DFT results

Formula & Case & Functional & Remark & Result \\
\hline
Zn_3 on unpassivated Si(100) p(2×2) (buckled-dimer reconstruction) & lowest-energy structure found, unreacted with the surface & DFT (PBEsol) & the same calculation in r2SCAN+rVV10 missed its lab check; may include a change of the surface itself & average adatom–adatom binding energy per atom of the cluster, isolated-adatom reference (positive = attractive) 0.06 eV; E_(N−1) + E$_{1}$ − E$_{N}$ (adsorbed clusters and isolated adatom) 0.02 eV; E$_{form}$ per atom (vs. bulk metal) 0.13 eV; binding energy per atom relative to free atoms (positive = bound) 1.45 eV \\
cluster of 5 Sb atoms on a single layer of 1T-PtSe$_{2}$ & lowest-energy structure found, unreacted with the surface & r2SCAN+rVV10 & this method missed its lab check; the intact adatom is only metastable & average adatom–adatom binding energy per atom of the cluster, isolated-adatom reference (positive = attractive) 1.70 eV; E_(N−1) + E$_{1}$ − E$_{N}$ (adsorbed clusters and isolated adatom) 1.35 eV \\